r²SCAN run on NbNa2RbO4 in I-42m finished: field gradient Vzz (Rb) = -0.55 ×10²¹ V/m², field gradient's asymmetry (Rb) = 0.00, quadrupole coupling size (Rb) = 1.77 MHz, highest NQR line (Rb) = 0.886 MHz, field gradient Vzz (Na) = 1.96 ×10²¹ V/m², field gradient's asymmetry (Na) = 0.00
r²SCAN run on Au2La4N in I4/mmm finished: field gradient Vzz (N) = 2.16 ×10²¹ V/m², field gradient's asymmetry (N) = 0.00, quadrupole coupling size (N) = 1.07 MHz, highest NQR line (N) = 0.801 MHz
r2SCAN+rVV10 run on ScBi3Se6 in P2_1/m finished: field gradient Vzz (Sc) = -0.57 ×10²¹ V/m², field gradient's asymmetry (Sc) = 0.91, quadrupole coupling size (Sc) = 3.02 MHz, highest NQR line (Sc) = 0.588 MHz
r²SCAN run on ZnMn2V in P4/mmm finished: field gradient Vzz (V) = 2.18 ×10²¹ V/m², field gradient's asymmetry (V) = 0.00, quadrupole coupling size (V) = 2.75 MHz, highest NQR line (V) = 0.588 MHz, field gradient Vzz (Mn) = -1.92 ×10²¹ V/m², field gradient's asymmetry (Mn) = 0.00
r2SCAN+rVV10 run on C10H12N4OS in P-1 finished: field gradient Vzz (O) = 17.7 ×10²¹ V/m², field gradient's asymmetry (O) = 0.77, quadrupole coupling size (O) = 11.0 MHz, highest NQR line (O) = 3.02 MHz, field gradient Vzz (S) = 22.2 ×10²¹ V/m², field gradient's asymmetry (S) = 0.37
r²SCAN run on IrAsSe in P2_13 finished: field gradient Vzz (As) = 25.1 ×10²¹ V/m², field gradient's asymmetry (As) = 0.00, quadrupole coupling size (As) = 189 MHz, highest NQR line (As) = 94.3 MHz, field gradient Vzz (Se) = 10.1 ×10²¹ V/m², field gradient's asymmetry (Se) = 0.00
r2SCAN+rVV10 run on C40H24F4N2O8Ru2 in P-1 finished: field gradient Vzz (N) = -6.57 ×10²¹ V/m², field gradient's asymmetry (N) = 0.09, quadrupole coupling size (N) = 3.25 MHz, highest NQR line (N) = 2.50 MHz, field gradient Vzz (Ru) = 3.97 ×10²¹ V/m², field gradient's asymmetry (Ru) = 0.27
r²SCAN run on Y2Sc3 in I4/mmm finished: field gradient Vzz (Y) = -2.08 ×10²¹ V/m², field gradient's asymmetry (Y) = 0.00
r²SCAN run on Ga4Cu3RhCa2 in P-4m2 finished: field gradient Vzz (Ca) = 0.51 ×10²¹ V/m², field gradient's asymmetry (Ca) = 0.26, quadrupole coupling size (Ca) = 0.499 MHz, highest NQR line (Ca) = 0.106 MHz, field gradient Vzz (Rh) = -2.44 ×10²¹ V/m², field gradient's asymmetry (Rh) = 0.00
r²SCAN run on Ba6PoO8 in Fm-3m finished: field gradient Vzz (Ba) = 15.7 ×10²¹ V/m², field gradient's asymmetry (Ba) = 0.70, quadrupole coupling size (Ba) = 89.4 MHz, highest NQR line (Ba) = 48.2 MHz, field gradient Vzz (Po) = 0.00 ×10²¹ V/m²
r2SCAN+U run on Np2O2Cl4F in C2/m finished: field gradient Vzz (F) = 7.65 ×10²¹ V/m², field gradient's asymmetry (F) = 0.03
r²SCAN run on SrPF in Cmcm finished: field gradient Vzz (Sr) = 0.67 ×10²¹ V/m², field gradient's asymmetry (Sr) = 0.03, quadrupole coupling size (Sr) = 4.97 MHz, highest NQR line (Sr) = 0.828 MHz, field gradient Vzz (P) = 10.6 ×10²¹ V/m², field gradient's asymmetry (P) = 0.07
r²SCAN run on IrAcAsO in P4/nmm finished: field gradient Vzz (O) = 1.35 ×10²¹ V/m², field gradient's asymmetry (O) = 0.00, quadrupole coupling size (O) = 0.838 MHz, highest NQR line (O) = 0.252 MHz
r²SCAN run on Ba3InRu2O9 in P-3m1 finished: field gradient Vzz (In) = -0.77 ×10²¹ V/m², field gradient's asymmetry (In) = 0.00, quadrupole coupling size (In) = 14.3 MHz, highest NQR line (In) = 2.39 MHz
r²SCAN run on Y3Co2Al5 in P4/mbm finished: field gradient Vzz (Co) = 1.21 ×10²¹ V/m², field gradient's asymmetry (Co) = 0.05, quadrupole coupling size (Co) = 12.3 MHz, highest NQR line (Co) = 2.64 MHz
r2SCAN+rVV10 run on SnBaAs in P4/nmm finished: field gradient Vzz (Ba) = 10.5 ×10²¹ V/m², field gradient's asymmetry (Ba) = 0.00, quadrupole coupling size (Ba) = 59.9 MHz, highest NQR line (Ba) = 29.9 MHz, field gradient Vzz (Sn) = -22.9 ×10²¹ V/m², field gradient's asymmetry (Sn) = 0.00